First-principles data

formula & space group & case & theory & remark & m$_{e}$* [mₑ] & measured \\
\hline
sodium niobium nitride (NaNbN$_{2}$) & #166 & - & r²SCAN & - & 0.63 & - \\
BeZn2S3 & P3m1 & +3% biaxial strain in the (10-10) plane & DFT-LDA & - & 0.21 & - \\
zinc-blende BAs & - & - & PBE+D3 & - & 0.30 & - \\
calcium magnesium tungsten oxide (Ca$_{2}$MgWO$_{6}$) & #225 & - & TASK & doubtful & 1.20 & - \\
KF & Fm-3m & - & GGA-PBEsol & - & 0.54 & - \\
hafnium platinum silicide (HfPtSi) & #216 & - & DFT-LDA & - & 1.06 & - \\
zinc-blende SiC & - & under 5 GPa pressure & GGA-PBEsol & - & 0.29 & SiC (zincblende, F-43m) at ambient pressure: electron mass = 0.31 m_e \\
cadmium zinc oxide (CdZn$_{3}$O$_{4}$) & #215 & keeping the MgZn$_{3}$O$_{4}$ lattice & MS2 & - & 0.07 & - \\
YScIn2N4 & P4mm & - & DFT-LDA & - & 0.28 & - \\
BaAlGeH & #156 & +1% (0001) biaxial strain & GGA-PBEsol & - & 0.25 & - \\
half-Heusler ZrCoSb & - & - & GGA-PBEsol & - & 1.68 & - \\
wurtzite CdSe & - & - & r2SCAN+rVV10 & - & 0.10 & electron mass = 0.13 m_e (mean value) \\